First-principles data

Compound & Case & Method & Remark & Activation barrier from reactants adsorbed at infinite separation [eV] \\
\hline
the reaction Ir(EtCp)(chd)* + O* → Ir(EtCp)* + cyclo[CH(O)CHCH2CH2CHCH]* on Ir(111) precovered with 5.0 O per nm² & 1.61 nm² cell, chd: 1,3-cyclohexadiene & optB88-vdW//rev-vdW-DF2 & the same calculation in rev-vdW-DF2 missed its lab check on clean surfaces' barriers; an adsorbed state may be short-lived; the barrier may be too high, as the path starts above the reactants' lowest state; a lower path, on which other bonds change too, may exist; the barrier may be too low, as DFT didn't follow the whole path; the path may rise further; only an estimate, as no saddle converged & 2.40 \\